First-principles data

A sheet of In$_{6}$Se$_{5}$S [Cm] (number of layers: 1) was studied in PBE+D3(BJ), where its ΔE$_{f}$ equals -0.43 eV/atom.